Computed values

Task: estimate the r2SCAN ΔSCF on r2SCAN+rVV10 geometries result for a surface O atom (bonded to Si, and to Si of the adsorbate; 0.4 Å below the adsorbate-free surface's top heavy atom) beside the adsorbed product of the step O-SiMe(OMe)2* + H2O → O-SiMe(OH)(OMe)* + MeOH (earlier: SiMe(OMe)3 binds at O-H and loses OMe as MeOH) on amorphous SiO2 with 4.1 OH per nm² (coverage 0.69 per nm²) (remark: its lab check passed, but had no case like this; one small patch, and a learned potential made the glass; the surface is metastable, as it has a lower form; the product may have lower forms).
Answer: binding energy E$_b$ of the oxygen 1s level with respect to the vacuum level of the surface without adsorbates (calibrated to one measured line) 537.95 eV, E$_B$(O 1s) − E$_B$(substrate O 1s) -0.25 eV, initial-state contribution to the substrate-referenced oxygen 1s binding-energy shift -0.33 eV and final-state component of the O 1s CLS (referenced to the substrate line) 0.08 eV

Task: estimate the r2SCAN ΔSCF on r2SCAN+rVV10 geometries result for an O atom (bonded to 2 Si of the surface) of adsorbed atomic O on Si$_{0.5}$Ge$_{0.5}$(100)-p(2×2) (clean, asymmetric-dimer model) (adsorbed at an areal density of 0.82/nm²) (remark: one random arrangement of the alloy; a bond of the surface opens).
Answer: binding energy E$_b$ of the oxygen 1s level with respect to the vacuum level of the surface without adsorbates (calibrated to one measured line) 536.12 eV

Task: estimate the PBEsol ΔSCF on r2SCAN+rVV10 geometries result for a surface O atom (bonded to Al, and to W of the adsorbate; 1.4 Å above the adsorbate-free surface's top heavy atom) beside reacted WOCl4 (split into Cl2OW (on Al and O) and 2 × Cl (on Al)) on clean (0001) face of Al$_2$O$_3$ in the alpha phase (adsorbed at an areal density of 0.73/nm²) (remark: its lab check passed, but had no case like this; other products may be lower; less sure, as electrons probably drifted into a level that the hole pulls down).
Answer: binding energy E$_b$ of the oxygen 1s level with respect to the vacuum level of the surface without adsorbates (calibrated to one measured line) 536.53 eV and E$_B$(O 1s) − E$_B$(substrate O 1s) 1.07 eV

Task: estimate the RPBE ΔSCF on r2SCAN+rVV10 geometries result for an O atom (bonded to Mo, and to Ir of the surface) of intact adsorbed MoOCl4 on Ir(111), with a quarter layer of O in fcc hollows (2×2) (coverage 0.98 per nm²) (remark: its lab check passed, but had no case like this; at best metastable, as a reacted form is lower).
Answer: O 1s core-level binding energy relative to E$_F$ (calibrated against one experimental peak) 530.30 eV

Q: What does r2SCAN ΔSCF on r2SCAN+rVV10 geometries give for a surface O atom (bonded to 3 Hf; 3.9 Å below the adsorbate-free surface's top heavy atom) beside reacted SiMe2Cl2 (split into C2H6ClSi (on O) and Cl (on Hf)) on amorphous HfO2 with 6.7 OH per nm² (coverage 0.84 per nm²) (remark: its lab check passed, but had no case like this; one small patch, and a learned potential made the glass; other products may be lower)?
A: The binding energy E$_b$ of the oxygen 1s level with respect to the vacuum level of the surface without adsorbates (calibrated to one measured line) is 534.18 eV, the E$_B$(O 1s) − E$_B$(substrate O 1s) is -0.17 eV, the initial-state contribution to the substrate-referenced oxygen 1s binding-energy shift is -0.25 eV and the final-state component of the O 1s CLS (referenced to the substrate line) is 0.08 eV.

Task: estimate the HSE06 ΔSCF on r2SCAN+rVV10 geometries result for a surface O atom (bonded to 2 Ga, and to Zr of the adsorbate; 0.1 Å below the adsorbate-free surface's top heavy atom; one of 2 alike) beside reacted ZrCl4 (split into Cl3Zr (on Ga and O) and Cl (on Ga)) on pristine β-Ga$_2$O$_3$(010) (adsorbed at an areal density of 0.73/nm²) (remark: its lab check passed, but had no case like this; the surface is metastable, as it has a lower form; other products may be lower).
Answer: binding energy E$_b$ of the oxygen 1s level with respect to the vacuum level of the surface without adsorbates (calibrated to one measured line) 535.99 eV and E$_B$(O 1s) − E$_B$(substrate O 1s) -0.30 eV

Task: estimate the PBEsol ΔSCF on r2SCAN+rVV10 geometries result for a surface O atom (bonded to 2 In, and to Mo of the adsorbate; 0.3 Å above the adsorbate-free surface's top heavy atom) beside intact adsorbed MoF6 on bare bixbyite In2O3(111) (coverage 0.56 per nm²) (remark: its lab check passed, but had no case like this; partly dissociated, with a bond stretched by over 18%; at best metastable, as a reacted form is lower; a bond of the surface opens).
Answer: binding energy E$_b$ of the oxygen 1s level with respect to the vacuum level of the surface without adsorbates (calibrated to one measured line) 536.24 eV and E$_B$(O 1s) − E$_B$(substrate O 1s) 1.13 eV

Task: estimate the HSE06 ΔSCF on r2SCAN+rVV10 geometries result for a surface O atom (bonded to 2 Zn, and to Mo of the adsorbate; 1.8 Å below the adsorbate-free surface's top heavy atom) beside intact adsorbed MoO2Cl2 on fluorinated wurtzite ZnO(10$\bar{1}$0) with 11.9 F per nm² (adsorbed at an areal density of 0.75/nm²) (remark: its lab check passed, but had no case like this; the surface is metastable, as it has a lower form; partly dissociated, with a bond stretched by over 18%; at best metastable, as a reacted form is lower; a bond of the surface opens).
Answer: binding energy E$_b$ of the oxygen 1s level with respect to the vacuum level of the surface without adsorbates (calibrated to one measured line) 537.55 eV and E$_B$(O 1s) − E$_B$(substrate O 1s) 0.31 eV

Q: What does r2SCAN ΔSCF on r2SCAN+rVV10 geometries give for a surface O atom (bonded to 3 La, and to Hf of the adsorbate; 0.7 Å below the adsorbate-free surface's top heavy atom) beside intact adsorbed HfCl4 on hydroxyl-covered hexagonal La$_2$O$_3$(0001) bearing 10.0 OH groups per square nanometer (adsorbed at an areal density of 0.83/nm²) (remark: its lab check passed, but had no case like this; one of several forms of this termination; the surface is metastable, as it has a lower form; a bond of the surface opens; a little less sure, as it converged slowly)?
A: The binding energy E$_b$ of the oxygen 1s level with respect to the vacuum level of the surface without adsorbates (calibrated to one measured line) is 533.14 eV.

Q: What does PBEsol ΔSCF on r2SCAN+rVV10 geometries give for a surface O atom (bonded to In and Zn, and to B of the adsorbate; 0.5 Å below the adsorbate-free surface's top heavy atom) beside the adsorbed product of the step O-H* + O-BCl2* → (O)2BCl* + HCl (earlier: BCl3 binds at O-H and loses Cl as HCl) on amorphous InGaZnO4 with 6.9 OH per nm² (coverage 0.86 per nm²) (remark: its lab check passed, but had no case like this; one small patch, and a learned potential made the glass; the surface is metastable, as it has a lower form; the product may have lower forms)?
A: The binding energy E$_b$ of the oxygen 1s level with respect to the vacuum level of the surface without adsorbates (calibrated to one measured line) is 535.66 eV and the E$_B$(O 1s) − E$_B$(substrate O 1s) is 1.02 eV.

Q: What does PBEsol ΔSCF on r2SCAN+rVV10 geometries give for a surface O atom (bonded to 2 Ti, and to Mo of the adsorbate; 0.1 Å above the adsorbate-free surface's top heavy atom) beside intact adsorbed MoOCl4 on clean anatase TiO$_2$(101) (adsorbed at an areal density of 0.86/nm²) (remark: its lab check passed, but had no case like this; partly dissociated, with a bond stretched by over 18%; at best metastable, as a reacted form is lower)?
A: The binding energy E$_b$ of the oxygen 1s level with respect to the vacuum level of the surface without adsorbates (calibrated to one measured line) is 536.49 eV and the E$_B$(O 1s) − E$_B$(substrate O 1s) is 0.82 eV.

Q: What does r2SCAN ΔSCF on r2SCAN+rVV10 geometries give for an O atom (bonded to C and Sn, and to Cu of the surface; one of 2 alike) of intact adsorbed Sn(OMe)4 on bare Cu(111) (coverage 1.14 per nm²) (remark: its lab check passed, but had no case like this; partly dissociated, with a bond stretched by over 18%)?
A: The O 1s core-level binding energy relative to E$_F$ (calibrated against one experimental peak) is 530.44 eV.

Q: What does HSE06 ΔSCF on r2SCAN+rVV10 geometries give for an O atom (bonded to Ru, and to 2 In of the surface) of intact adsorbed RuO4 on clean In$_{0.5}$Ga$_{0.5}$As(110) (adsorbed at an areal density of 0.69/nm²) (remark: its lab check passed, but had no case like this; the alloy is an ordered stand-in; a bond of the surface opens; less sure, as electrons probably drifted into a level that the hole pulls down)?
A: The binding energy E$_b$ of the oxygen 1s level with respect to the vacuum level of the surface without adsorbates (calibrated to one measured line) is 534.73 eV.

Task: estimate the PBEsol ΔSCF on r2SCAN+rVV10 geometries result for a surface O atom (bonded to H and Si, and to Al of the adsorbate; donating an H bond to N; 0.1 Å below the adsorbate-free surface's top heavy atom) beside intact adsorbed AlEt3 on β-Si$_3$N$_4$(0001) termination carrying 6.0 OH + 6.0 NH per nm² (adsorbed at an areal density of 0.67/nm²) (remark: its lab check passed, but had no case like this; the surface is metastable, as it has a lower form).
Answer: binding energy E$_b$ of the oxygen 1s level with respect to the vacuum level of the surface without adsorbates (calibrated to one measured line) 538.29 eV

Task: estimate the PBEsol ΔSCF on r2SCAN+rVV10 geometries result for an O atom (bonded to P, and to Zr of the surface) of intact adsorbed BuPO3H2 on hydroxylated monoclinic ZrO$_2$ ($\bar{1}$11) facet with 4.5 μ-OH groups per nm² (adsorbed at an areal density of 0.75/nm²) (remark: its lab check passed, but had no case like this; at best metastable, as a reacted form is lower).
Answer: binding energy E$_b$ of the oxygen 1s level with respect to the vacuum level of the surface without adsorbates (calibrated to one measured line) 536.02 eV and E$_B$(O 1s) − E$_B$(substrate O 1s) 1.19 eV

Task: estimate the r2SCAN ΔSCF on r2SCAN+rVV10 geometries result for an O atom (bonded to C and Hf) of intact adsorbed Hf(OiPr)4 on clean (0001) surface of ruthenium (adsorbed at an areal density of 0.63/nm²) (remark: its lab check passed, but had no case like this).
Answer: O 1s core-level binding energy relative to E$_F$ (calibrated against one experimental peak) 530.92 eV

Q: What does r2SCAN ΔSCF on r2SCAN+rVV10 geometries give for an O atom (bonded to C; one of 5 alike) of intact adsorbed Cr(CO)6 on clean NiSi(010) slab (Miller indices referred to the Pnma cell with b shortest) (adsorbed at an areal density of 0.89/nm²) (remark: its lab check passed, but had no case like this; the thin slab distorts; the surface is metastable, as it has a lower form; at best metastable, as a reacted form is lower)?
A: The O 1s core-level binding energy relative to E$_F$ (calibrated against one experimental peak) is 532.80 eV.

Q: What does r2SCAN ΔSCF give for an O atom (bonded to 3 Zr at 2.07 to 2.23 Å; 0.6 Å from the defect's centre; 4.5 Å into the amorphous ZrO2 from the electrode's outer plane) at an O vacancy (3.9 Å into the amorphous ZrO2 from the electrode's outer plane) in a stack of TiN(001)–amorphous ZrO$_2$–TiN(001) junction with O added at an areal density of 5.2 nm⁻² (remark: atoms' shifts narrowly missed their lab check; one small model of the interface; includes a wider rearrangement of the stack; atoms move off their sites; the defect has rebonded away from its first site; the oxide's binding energies are probably too high)?
A: The Fermi-level-referenced O 1s binding energy (calibrated with one measured line) is 530.36 eV.

Q: What does RPBE ΔSCF on r2SCAN+rVV10 geometries give for an O atom (bonded to C; O-C 1.17 Å; one of 2 alike) of intact adsorbed Mo(CO)6 on clean (111) surface of palladium (adsorbed at an areal density of 0.95/nm²) (remark: its lab check passed, but had no case like this; at best metastable, as a reacted form is lower)?
A: The O 1s core-level binding energy relative to E$_F$ (calibrated against one experimental peak) is 531.28 eV.

Q: What does RPBE ΔSCF on r2SCAN+rVV10 geometries give for an O atom (in C5HF4O2; bonded to C, and to 3 Ti of the surface; one of 2 alike) of reacted hexafluoroacetylacetone (enol) (split into C5HF4O2 (on Ti), 2 × F (on Ti) and H (on Ti)) on bare Ti(0001) (coverage 0.84 per nm²) (remark: its lab check passed, but had no case like this; other products may be lower)?
A: The O 1s core-level binding energy relative to E$_F$ (calibrated against one experimental peak) is 532.61 eV.